DFT results

Cs2ZnO2 (space group Ibam)
functional: DFT-r2SCAN
formation energy: -1.40 eV per atom

V2Os3 (space group I4/mmm)
functional: DFT-PBEsol
formation energy: -0.06 eV per atom

ScBiS (space group P4/nmm)
functional: DFT-PBEsol
formation energy: -0.96 eV per atom

Y3AlN (space group Pm-3m)
functional: PET-OMAD-S (machine-learned potential)
formation energy: -1.02 eV per atom

ScPtNiZn (space group I-4m2)
functional: DFT-r2SCAN
formation energy: -0.74 eV per atom

TiPt2Ga (space group P63/mmc)
functional: BLYP
formation energy: -0.78 eV per atom

AgHg2InSe4 (space group I-42m)
functional: SOGGA
formation energy: -0.26 eV per atom

CaAl2Se4 (space group I422)
functional: PET-OMAD-S (machine-learned potential)
formation energy: -1.17 eV per atom

In2Al2Sb3As (space group R3m)
functional: DFT-r2SCAN
formation energy: -0.29 eV per atom

LuCuSn (space group P63mc)
functional: PET-OMAD-S (machine-learned potential)
formation energy: -0.58 eV per atom

RbCl (space group P63/mmc)
functional: DFT-PBEsol
formation energy: -1.96 eV per atom
measured: RbCl (Fm-3m): formation enthalpy = -430.5 kJ/mol (298 K)

Ag4ZrTe3S (space group Cm)
functional: WC
remark: doubtful: it includes the strain energy of another functional's geometry
formation energy: -0.28 eV per atom

Pb5GeTe6 (space group C2/m)
functional: PET-MAD-S 1.6 (machine-learned potential)
formation energy: -0.42 eV per atom

Cd2SiGePAs3 (space group P1)
functional: DFT-PBEsol
formation energy: -0.09 eV per atom

ZnAl3 (space group P-6m2)
functional: DFT-HSE06
formation energy: 0.06 eV per atom

CoNiVSi3 (space group I212121)
functional: AM05
formation energy: -0.53 eV per atom